Simulation summary

Crystal  Case  Functional  Remark  Result
thermal ALD of Rh on Rh(211) from RhCp(CO)2, then H2O  doses: 10 Pa for 2 s then 100 Pa for 10 s, with 5 s purges  a mean-field microkinetic model on optB88-vdW//rev-vdW-DF2 (worse than guessing on published processes)  this model missed its lab check; every site acts as a step edge in the model; the precursor already loosens a ligand as it lands; the model has no sink for the precursor's carbon, so any that stays limits growth  lowest temperature of the ALD window (scanned from 50 to 400 °C) 225 °C
Mo growth on Mo(110) by thermal ALD, half-cycle A: MoCl5, half-cycle B: SiH4  doses: 10 Pa for 2 s then 100 Pa for 10 s, with 5 s purges  a mean-field microkinetic model on rev-vdW-DF2 (worse than guessing on published processes)  this model missed its lab check; some by-products' volatility is assumed; rests on which adsorbates are assumed to crowd each other; the precursor may go on decomposing, so the real window may end far lower; the film may be impure; by-products leave only because the model's crowding weakens their binding  lowest temperature of the ALD window (scanned from 50 to 400 °C) 100 °C; highest temperature of the ALD window (scanned from 50 to 400 °C) 400 °C
thermal ALD of Ru on Ru(0001) from Ru(acac)2(CO)2, then O3  doses: 10 Pa for 2 s then 100 Pa for 10 s, with 5 s purges, acac: acetylacetonate  a mean-field microkinetic model on rev-vdW-DF2 (worse than guessing on published processes)  this model missed its lab check; the model has no sink for the precursor's carbon, so any that stays limits growth; rests on which adsorbates are assumed to crowd each other; the precursor may go on decomposing, so the real window may end far lower; the film may be impure  lowest temperature of the ALD window (scanned from 50 to 400 °C) 100 °C
three-reactant thermal ALD of iridium on the Ir(111) facet, with an IrH(CO)4 dose, then an O3 dose, then a H2 dose  doses: 10 Pa for 2 s then 100 Pa for 10 s then 100 Pa for 10 s, with 5 s purges  a mean-field microkinetic model on RPBE//rev-vdW-DF2 (worse than guessing on published processes)  this model missed its lab check; the model has no sink for the precursor's carbon, so any that stays limits growth; saturation is unsure, as dense layers rebuild the surface  lowest temperature of the ALD window (scanned from 50 to 400 °C) 50 °C